LDA run on Ti4RuAg (space group P4/mmm) finished: mean density of states in a window of roughly ±0.2 eV centred on E_F = 0.603 states/eV per atom
PBEsol run on InN (space group P-6m2) finished: mean density of states in a window of roughly ±0.2 eV centred on E_F = 0.187 states/eV per atom, mean Fermi velocity ⟨v_F⟩ = 3.903 10⁵ m/s
vdW-DF-C09 run on LaNiAl4Ge2 (space group No. 166), biaxially strained by -1% in the (0001) plane finished: mean density of states in a window of roughly ±0.2 eV centred on E_F = 0.229 states/eV per atom
WC run on TiAsH (space group No. 216) finished: mean density of states in a window of roughly ±0.2 eV centred on E_F = 0.744 states/eV per atom, mean Fermi velocity ⟨v_F⟩ = 2.269 10⁵ m/s
PBEsol run on SrAg2GaSn (space group I4mm), on the lattice of SrAg2GaGe finished: mean density of states in a window of roughly ±0.2 eV centred on E_F = 0.395 states/eV per atom, direction-averaged Drude plasma frequency = 5.752 eV, ab-plane unscreened plasma frequency = 5.173 eV, ħω_p,c = 6.762 eV, ρ_0λ averaged over transport directions = 13.19 10⁻¹⁶ Ω m², ρ_0λ within the basal plane = 15.12 10⁻¹⁶ Ω m²
LDA run on Ta2Pd3Ag (space group No. 99) finished: mean density of states in a window of roughly ±0.2 eV centred on E_F = 0.567 states/eV per atom
HSE06 run on MoNi2Ru (space group No. 123) finished: mean density of states in a window of roughly ±0.2 eV centred on E_F = 0.947 states/eV per atom, mean Fermi velocity ⟨v_F⟩ = 4.198 10⁵ m/s, Hill-averaged shear modulus G_H = 108.0 GPa, Young's modulus (Voigt–Reuss–Hill average) = 286.1 GPa, C11 = 430.6 GPa, C12 = 201.5 GPa
HSE06 run on Zr2Cu3Si (space group No. 166), at the lattice parameters of Zr2Rh3Si finished: mean density of states in a window of roughly ±0.2 eV centred on E_F = 0.384 states/eV per atom, spin polarisation in the vicinity of the Fermi level = -10.06 %, highest spin magnetic moment among all atomic sites = 0.791 μ_B
N12 run on Sr2Zn3Al (space group No. 8) finished: mean density of states in a window of roughly ±0.2 eV centred on E_F = 0.553 states/eV per atom
LDA run on TiNi6In (space group No. 123), at the lattice parameters of VNi6In finished: mean density of states in a window of roughly ±0.2 eV centred on E_F = 0.754 states/eV per atom
r2SCAN+SOC run on Zn2Sc2Zr (space group No. 139) finished: mean density of states in a window of roughly ±0.2 eV centred on E_F = 0.802 states/eV per atom
HISS run on Zr2O (space group No. 164) finished: mean density of states in a window of roughly ±0.2 eV centred on E_F = 0.214 states/eV per atom, mean Fermi velocity ⟨v_F⟩ = 7.500 10⁵ m/s
LDA run on ZnSe (space group P63/mmc) finished: mean density of states in a window of roughly ±0.2 eV centred on E_F = 0.162 states/eV per atom, mean Fermi velocity ⟨v_F⟩ = 3.886 10⁵ m/s
HSE12s run on Sn2CuIn (space group P4/mmm) finished: mean density of states in a window of roughly ±0.2 eV centred on E_F = 0.327 states/eV per atom
BEEF-vdW run on Nb4Mn (space group No. 87) finished: mean density of states in a window of roughly ±0.2 eV centred on E_F = 0.944 states/eV per atom
HSE12s run on V2MoCr (space group No. 216), (001)-plane biaxial strain: +3%, cell clamped out of plane finished: mean density of states in a window of roughly ±0.2 eV centred on E_F = 0.846 states/eV per atom, mean Fermi velocity ⟨v_F⟩ = 4.992 10⁵ m/s, strain energy = 36.92 meV atom⁻¹, average in-plane stress (tensile positive) = 14.38 GPa
PBEsol run on MnPt5 (space group No. 65) finished: mean density of states in a window of roughly ±0.2 eV centred on E_F = 1.057 states/eV per atom, spin polarisation in the vicinity of the Fermi level = 22.37 %, highest spin magnetic moment among all atomic sites = 3.727 μ_B
vdW-DF run on AuO (space group No. 131) finished: mean density of states in a window of roughly ±0.2 eV centred on E_F = 0.393 states/eV per atom, mean Fermi velocity ⟨v_F⟩ = 3.957 10⁵ m/s
r2SCAN run on ordered Ba0.75Ca0.25 (space group No. 221) finished: mean density of states in a window of roughly ±0.2 eV centred on E_F = 1.625 states/eV per atom, mean Fermi velocity ⟨v_F⟩ = 1.922 10⁵ m/s, direction-averaged Drude plasma frequency = 1.918 eV, ρ_0λ averaged over transport directions = 40.14 10⁻¹⁶ Ω m²
r2SCAN+rVV10 run on AgInSn (space group No. 186) finished: mean density of states in a window of roughly ±0.2 eV centred on E_F = 0.422 states/eV per atom
MS-PBEl run on Sr3Ga2SnPb (space group Imm2) finished: mean density of states in a window of roughly ±0.2 eV centred on E_F = 0.308 states/eV per atom
r2SCAN+rVV10 run on Au5AgAl (space group No. 123) (remark: doubtful) finished: mean density of states in a window of roughly ±0.2 eV centred on E_F = 0.297 states/eV per atom
LDA run on B19 WIr (space group Pmma), -1.5% biaxial strain in the (010) plane finished: mean density of states in a window of roughly ±0.2 eV centred on E_F = 0.600 states/eV per atom, mean Fermi velocity ⟨v_F⟩ = 5.926 10⁵ m/s
LDA run on MgNi2In (space group No. 194) finished: mean density of states in a window of roughly ±0.2 eV centred on E_F = 0.601 states/eV per atom